Calculated properties

Compound & Symmetry & Case & Functional & Remark & Formation enthalpy [eV per atom] \\
\hline
Ba4CuZn & P4/mmm & - & mBEEF & doubtful: it includes the strain energy of another functional's geometry & -0.08 \\
Cr$_2$Co$_5$Ir & I4/mmm & - & r2SCAN & doubtful: the cells may be in different spin or electronic states, so their differences needn't come from the stated change & 0.18 \\
CrMoAg6S8 & Amm2 & - & r2SCAN & doubtful: it includes the strain energy of another functional's geometry & -0.33 \\
Zr$_5$MnSb$_2$ & I4/mcm & - & SevenNet-0 (machine-learned potential) & - & -0.53 \\
Pt$_8$Ge & I4/mmm & - & HSE06 & doubtful: it includes the strain energy of another functional's geometry & -0.17 \\
CoGaGe & Pnma & - & HSE06 & - & 0.01 \\
Nb$_2$Co$_2$GaSb & I$\bar{4}$2d & - & SevenNet-l3i5+D3(BJ) (machine-learned potential) & - & -0.30 \\
Mg$_2$Rh$_2$Si & P4/mbm & - & OFR2 & doubtful: it includes the strain energy of another functional's geometry & -0.62 \\
Sr$_2$PtSn$_6$ & P$\bar{3}$m1 & - & HSE06 & doubtful: it includes the strain energy of another functional's geometry & -0.50 \\
NaAu$_3$TiTe$_4$ & P$\bar{4}$3m & - & r2SCAN & - & -0.48 \\
In6Al4P7NAs2 & Pm & - & PET-OMAD-S (machine-learned potential) & - & -0.25 \\
HfSTe & P3m1 & - & MACE-MPA-0 (machine-learned potential) & doubtful: it includes the strain energy of another functional's geometry & -1.21 \\
ordered FeCo$_2$Si$_{1.5}$Ge$_{0.5}$ & Pmm2 & - & MACE-MPA-0 (machine-learned potential) & - & -0.31 \\
Li$_3$PTe$_4$ & Pmn2$_1$ & - & LDA & doubtful: it includes the strain energy of another functional's geometry & -0.44 \\
CsTlSe$_2$ & I4/mcm & - & HSE06 & - & -0.75 \\
ordered YSb$_2$O$_4$Br$_{0.5}$Cl$_{0.5}$ & I4/mmm & - & r2SCAN & - & -2.24 \\
Ba$_2$WO$_5$ & Pnma & - & HSE06 & - & -2.74 \\
Ti4ZnN3 & P63/mmc & - & HSE06 & - & -1.49 \\
Co$_3$AgPd$_2$Sb$_6$ & R$\bar{3}$ & - & HSE06 & - & -0.14 \\
Mn$_2$CuAs$_2$O$_8$ & P$\bar{1}$ & - & HSE06 & doubtful: it includes the strain energy of another functional's geometry & -1.50 \\
ordered V$_3$Te$_{0.5}$Se$_{0.5}$ & Pm$\bar{3}$ & - & PET-OMat-S (machine-learned potential) & - & -0.16 \\
Hf$_5$VAg$_4$ & Cmmm & - & PBEsol & - & -0.02 \\
YTiPd$_6$ & Pmm2 & - & HSE06 & - & -0.83 \\
SrCdAsI & R$\bar{3}$m & - & r2SCAN & doubtful: it includes the strain energy of another functional's geometry & -1.27 \\
VSe$_5$ & Cmcm & - & r2SCAN+D3(BJ) & - & -0.40 \\
CaZrIr$_2$Al & I$\bar{4}$m2 & - & MACE-MPA-0 (machine-learned potential) & - & -0.74 \\
LaGa$_4$Al & Cmcm & - & SG4 & doubtful: it includes the strain energy of another functional's geometry & -0.38 \\
CuAg$_3$Si$_2$S$_2$Se$_4$ & P1 & - & r2SCAN & - & -0.37 \\
niobium disulphide (NbS$_2$) & P$\bar{6}$m2 & two-dimensional crystal, 1 layer & HSE06+D3(BJ) & doubtful: it includes the strain energy of another functional's geometry & -1.10 \\
Sc$_3$Al$_5$Ir$_4$Co$_2$Ni$_2$ & Pm & - & SevenNet-0 (machine-learned potential) & - & -0.86 \\
ordered Ba$_2$CdAs$_{0.5}$P$_{1.5}$ & Cm & - & PBEsol & - & -0.86 \\
TiCr6P4 & P-6m2 & - & PET-OMat-S (machine-learned potential) & - & -0.58 \\